* tetragonal niobium phosphide (NbP) (I41md), free-standing (112) nanofilm (thickness 0.66 nm), 6 atomic layers thick, different top and bottom surfaces, ordered adsorption of Cl (3.4 atoms/nm²) on the Nb-terminated top only, conduction along [1-10] at 300 K: PBEsol + non-self-consistent spin-orbit coupling on rescaled r2SCAN geometries (remark: not checked against measurements; functionals differ widely on its moments) width-normalized ballistic conductance 2.76 G₀/nm, ballistic electrical conductance divided by cross-section area 0.329 ×10¹⁵ S/m², ballistic conductance per unit area relative to bulk 5.10, bulk-normalized conductivity (CRTA, same τ as bulk) 1.76, ballistic conductance normalised by that of the bare film for the same transport direction 0.604